[DFT (r2SCAN)] KLa12BiSn2O24 in R3: volume = 17.9 Å3/atom
[hybrid DFT (HSE06)] Ra3Sn2Te6 in R-3c: computed VBM–CBM gap = 1.57 eV
[DFT (r2SCAN)] Ag4Ru4O13 in P2/c (remark: the magnetic order is undecided): largest local moment = 1.19 μ_B, volume magnetization μ0M = 0.00 T, modulus of the electron spin polarization P(EF) = 0.00 %, E(lowest non-FM order) − E(FM) = -68 meV per magnetic atom
[r2SCAN+rVV10] CdBe3Se4(10-1) surface in P21: γ_surf = 0.57 J/m2
[DFT (r2SCAN)] Ni2Pt2B in P63/mmc: volume = 11.7 Å3/atom
[hybrid DFT (HSE06)] Rb3ScTeO6 in R-3c: computed VBM–CBM gap = 4.18 eV
[r2SCAN+rVV10] Rb2NiTe2(110) surface in C2/m, no spin: VBM depth below vacuum = 2.94 eV
[DFT (r2SCAN)] Ti2FeCo3GaGe in Cmme: largest local moment = 1.45 μ_B, volume magnetization μ0M = 0.00 T, modulus of the electron spin polarization P(EF) = 0.00 %